DFT results

## the gas-phase dissociative electron attachment e⁻ + NMe2Pr → (CH3)2NCHCH2CH3⁻ + H, parent molecule: N,N-dimethylpropylamine
B2GP-PLYP-D3(BJ)//ωB97X-D3(BJ) results
remark: not checked against measurements
minimum energy thermochemically required for the reaction at 0 K: 4.10 eV

## the gas-phase dissociative electron attachment e⁻ + TaF3Cl → TaF3 + Cl⁻
ωB97M-V//ωB97X-D3(BJ) results
remark: not checked against measurements
minimum energy thermochemically required for the reaction at 0 K: 0.49 eV

## the gas-phase dissociative electron attachment e⁻ + PtHMe3 → PtHMe2 + CH3⁻
PBE0-D3(BJ)//ωB97X-D3(BJ) results
remark: not checked against measurements
minimum energy thermochemically required for the reaction at 0 K: 1.84 eV

## H⁻ + CH3⁺ ion-pair channel of gas-phase CH4 under electron impact
ωB97M-V//ωB97X-D3(BJ) results
remark: not checked against measurements
minimum energy thermochemically required for the reaction at 0 K: 13.43 eV

## gas-phase DEA reaction WOI2 + e⁻ → WI2 + O⁻
r2SCAN-D4//ωB97X-D3(BJ) results
remark: not checked against measurements
minimum energy thermochemically required for the reaction at 0 K: 6.30 eV

## the gas-phase ion-pair formation e⁻ + ZnMe(NSi2H6) → Zn(NSi2H6)⁻ + CH3⁺ + e⁻
B2GP-PLYP-D3(BJ)//ωB97X-D3(BJ) results
remark: not checked against measurements
minimum energy thermochemically required for the reaction at 0 K: 10.92 eV

## gas-phase dissociative electron attachment e⁻ + Si(nPr)(OMe)2 → Si(nPr)(OMe)⁻ + OCH3
PBE0-D3(BJ)//ωB97X-D3(BJ) results
remark: not checked against measurements
minimum energy thermochemically required for the reaction at 0 K: 3.03 eV

## the gas-phase dissociative ionization e⁻ + TiF4(NH3) → TiF3(NH3) + F⁺ + 2 e⁻
PBE0-D3(BJ)//ωB97X-D3(BJ) results
remark: not checked against measurements
minimum energy thermochemically required for the reaction at 0 K: 22.77 eV